Relaxed structures from a DFT study of MoO2Br2 adsorbed on Mo(110) precovered with 23.2 B per nm²

They can include metastable forms and reference structures, such as a clean host or a free molecule. Learned potentials proposed many of the starting structures, and made any amorphous part.

A slab (B26Br2Mo65O2), relaxed in rev-vdW-DF2 with the first 32 atoms held:
95
Lattice="10.9074 0 0 -3.6358 10.2836 0 0 0 27.5" pbc="T T F"
Mo 0 0 6
Mo 2.727 0 6
Mo 5.454 0 6
Mo 8.181 0 6
Mo -0.909 2.571 6
Mo 1.818 2.571 6
Mo 4.545 2.571 6
Mo 7.272 2.571 6
Mo -1.818 5.142 6
Mo 0.909 5.142 6
Mo 3.636 5.142 6
Mo 6.363 5.142 6
Mo -2.727 7.713 6
Mo 0 7.713 6
Mo 2.727 7.713 6
Mo 5.454 7.713 6
Mo 0.909 1.285 8.226
Mo 3.636 1.285 8.226
Mo 6.363 1.285 8.226
Mo 9.089 1.285 8.226
Mo 0 3.856 8.226
Mo 2.727 3.856 8.226
Mo 5.454 3.856 8.226
Mo 8.181 3.856 8.226
Mo -0.909 6.427 8.226
Mo 1.818 6.427 8.226
Mo 4.545 6.427 8.226
Mo 7.272 6.427 8.226
Mo -1.818 8.998 8.226
Mo 0.909 8.998 8.226
Mo 3.636 8.998 8.226
Mo 6.363 8.998 8.226
Mo 4.556 2.595 10.321
Mo 6.35 5.121 10.311
Mo -2.711 7.726 10.319
Mo -0.917 10.262 10.316
Mo 10.892 0.011 10.515
Mo 1.755 2.605 10.466
Mo 7.287 2.562 10.531
Mo -1.764 5.095 10.478
Mo 0.889 5.115 10.548
Mo 3.585 5.179 10.478
Mo 0.054 7.672 10.488
Mo 2.745 7.739 10.535
Mo 5.404 7.762 10.47
Mo 1.883 10.256 10.476
Mo 8.188 0.021 10.602
Mo 9.991 2.558 10.598
Mo 3.624 1.29 12.276
Mo 7.274 6.41 12.283
Mo 5.334 3.948 12.488
Mo -1.677 8.893 12.495
Mo 1.819 6.439 12.693
Mo 0.986 1.183 12.783
Mo 2.788 3.727 12.846
Mo 8.09 3.901 12.834
Mo 4.682 6.412 12.817
Mo 6.478 8.944 12.797
Mo 0.86 9.159 12.826
Mo 9.079 1.265 12.934
Mo 6.255 1.4 12.854
Mo -0.012 3.872 12.918
Mo -1.067 6.431 12.854
Mo 3.646 8.998 12.894
B 2.691 0.123 14.061
B 4.545 2.469 14.056
B 6.483 5.15 14.086
B 8.035 7.732 14.058
B 6.31 3.304 14.347
B 3.128 5.512 14.276
B 0.516 7.4 14.256
B -2.664 9.594 14.328
B 4.375 0.725 14.387
B 2.883 1.871 14.398
B 8.021 5.987 14.386
B 6.462 6.948 14.388
B 10.51 0.264 14.524
B -0.175 2.053 14.511
B 1.405 2.821 14.496
B 1.622 4.707 14.52
B 0.296 5.723 14.502
B 3.395 7.199 14.524
B 5.068 8 14.505
B 2.023 8.187 14.523
B 2.219 10.025 14.502
B 7.466 0.455 14.585
B 7.653 2.258 14.564
B 5.223 9.762 14.566
B 9.319 2.995 14.732
B -1.481 4.991 14.734
O 9.352 4.031 15.804
Mo 7.74 2.868 16.722
Br 5.628 1.883 17.392
O 8.843 1.867 17.478
Br 7.316 5.006 17.835

A slab (B26Br2Mo65O2), relaxed in rev-vdW-DF2 with the first 32 atoms held:
95
Lattice="10.9074 0 0 -3.6358 10.2836 0 0 0 27.5" pbc="T T F"
Mo 0 0 6
Mo 2.727 0 6
Mo 5.454 0 6
Mo 8.181 0 6
Mo -0.909 2.571 6
Mo 1.818 2.571 6
Mo 4.545 2.571 6
Mo 7.272 2.571 6
Mo -1.818 5.142 6
Mo 0.909 5.142 6
Mo 3.636 5.142 6
Mo 6.363 5.142 6
Mo -2.727 7.713 6
Mo 0 7.713 6
Mo 2.727 7.713 6
Mo 5.454 7.713 6
Mo 0.909 1.285 8.226
Mo 3.636 1.285 8.226
Mo 6.363 1.285 8.226
Mo 9.089 1.285 8.226
Mo 0 3.856 8.226
Mo 2.727 3.856 8.226
Mo 5.454 3.856 8.226
Mo 8.181 3.856 8.226
Mo -0.909 6.427 8.226
Mo 1.818 6.427 8.226
Mo 4.545 6.427 8.226
Mo 7.272 6.427 8.226
Mo -1.818 8.998 8.226
Mo 0.909 8.998 8.226
Mo 3.636 8.998 8.226
Mo 6.363 8.998 8.226
Mo 4.556 2.591 10.323
Mo 6.349 5.124 10.311
Mo -2.708 7.729 10.315
Mo -0.919 10.263 10.315
Mo 10.889 0.012 10.515
Mo 1.756 2.607 10.467
Mo 7.289 2.557 10.53
Mo -1.762 5.1 10.476
Mo 0.888 5.118 10.547
Mo 3.587 5.178 10.482
Mo 0.053 7.673 10.487
Mo 2.743 7.738 10.538
Mo 5.4 7.763 10.47
Mo 1.878 10.253 10.467
Mo 8.182 0.021 10.605
Mo 9.99 2.56 10.597
Mo 3.626 1.28 12.276
Mo 7.277 6.428 12.273
Mo 5.331 3.945 12.496
Mo -1.685 8.897 12.495
Mo 1.817 6.422 12.696
Mo 0.985 1.187 12.778
Mo 8.088 3.913 12.8
Mo 4.684 6.413 12.831
Mo 6.476 8.947 12.798
Mo 0.853 9.145 12.826
Mo 6.252 1.407 12.852
Mo 2.788 3.726 12.85
Mo -0.024 3.866 12.942
Mo -1.062 6.442 12.859
Mo 3.638 9.015 12.894
Mo 9.078 1.278 12.956
B 4.522 2.467 14.049
B 2.686 0.118 14.061
B 6.476 5.165 14.065
B 8.035 7.734 14.062
B 3.144 5.505 14.303
B 0.524 7.4 14.266
B -2.667 9.598 14.33
B 4.367 0.721 14.392
B 2.877 1.861 14.402
B 6.258 3.306 14.405
B 8.026 5.979 14.374
B 6.459 6.97 14.362
B 10.513 0.27 14.529
B -0.176 2.054 14.515
B 7.656 2.296 14.512
B 1.405 2.818 14.5
B 1.628 4.708 14.522
B 0.301 5.723 14.506
B 3.395 7.208 14.528
B 5.057 8.011 14.507
B 2.025 8.199 14.536
B 2.212 10.031 14.515
B 7.463 0.457 14.556
B 5.215 9.768 14.573
B 9.314 3.016 14.708
B -1.447 4.97 14.702
O 9.331 4.021 15.803
Mo 7.261 3.66 16.434
Br 4.858 4.341 16.825
O 7.244 2.326 17.433
Br 7.89 5.664 17.761
